DFT results

According to optB86b-vdW, an antiparallel bilayer of GaSe-type AlSe on SnS2 in AbC CbbC stacking (sites lettered from the bottom, anions in capitals, strained to a common lattice) (remark: not checked against measurements; sensitive to the choice of valence shells) has an energy relative to AbC AccA stacking of 75.32 meV per unit cell and an interlayer spacing between the facing atomic planes of 3.746 Å.
According to optB86b-vdW, an antiparallel bilayer of GaSe-type AlSe on PtSe2 midway between AbC AccA and AbC BaaB stacking (sites lettered from the bottom, anions in capitals, strained to a common lattice) (remark: not checked against measurements; sensitive to the choice of valence shells) has an energy relative to AbC AccA stacking of 16.88 meV per unit cell and an interlayer spacing between the facing atomic planes of 3.239 Å.
According to rev-vdW-DF2, a bilayer of GaSe-type GaInSe2 (Se-Ga-In-Se from the bottom) on ZrSe2 in AbC CbbC stacking (sites lettered from the bottom, anions in capitals, strained to a common lattice) (remark: not checked against measurements; sensitive to the choice of valence shells) has an energy relative to AbC AccA stacking of 78.17 meV per unit cell and an interlayer spacing between the facing atomic planes of 3.692 Å.